binary-encounter-Bethe (BEB) theory on G0W0 levels//ωB97X-D3(BJ) predicts that gaseous Co(MeCp)(CO)2 (name: dicarbonyl(methylcyclopentadienyl)cobalt) (remark: not checked against measurements) has a total electron-impact ionization cross section at 50 eV of 22.0 Å², a total electron-impact ionization cross section at 70 eV of 24.1 Å², a total electron-impact ionization cross section at 100 eV of 24.2 Å², a total electron-impact ionization cross section at 200 eV of 20.4 Å², a total electron-impact ionization cross section at 500 eV of 12.7 Å² and a total electron-impact ionization cross section at 1000 eV of 7.93 Å². binary-encounter-Bethe (BEB) theory on Hartree-Fock orbitals with an ωB97M-V threshold predicts that gaseous Ge(dmae)2 (name: bis(2-dimethylaminoethoxo)germanium) (remark: not checked against measurements) has a total electron-impact ionization cross section at 50 eV of 29.2 Å², a total electron-impact ionization cross section at 70 eV of 31.4 Å², a total electron-impact ionization cross section at 100 eV of 30.9 Å², a total electron-impact ionization cross section at 200 eV of 24.9 Å², a total electron-impact ionization cross section at 500 eV of 14.7 Å² and a total electron-impact ionization cross section at 1000 eV of 8.96 Å². binary-encounter-Bethe (BEB) theory on G0W0 levels//ωB97X-D3(BJ) predicts that gaseous GaCl2(NMe3) (name: dichloro(trimethylamine)gallium) (remark: not checked against measurements) has a total electron-impact ionization cross section at 50 eV of 20.2 Å², a total electron-impact ionization cross section at 70 eV of 21.2 Å², a total electron-impact ionization cross section at 100 eV of 20.5 Å², a total electron-impact ionization cross section at 200 eV of 16.3 Å², a total electron-impact ionization cross section at 500 eV of 9.75 Å² and a total electron-impact ionization cross section at 1000 eV of 5.99 Å². binary-encounter-Bethe (BEB) theory on G0W0 levels//ωB97X-D3(BJ) gives gaseous As(NMe2)2 (name: bis(dimethylamido)arsenic) (remark: not checked against measurements) a total electron-impact ionization cross section at 50 eV of 21.0 Å², a total electron-impact ionization cross section at 70 eV of 21.9 Å², a total electron-impact ionization cross section at 100 eV of 21.0 Å², a total electron-impact ionization cross section at 200 eV of 16.3 Å², a total electron-impact ionization cross section at 500 eV of 9.43 Å² and a total electron-impact ionization cross section at 1000 eV of 5.68 Å².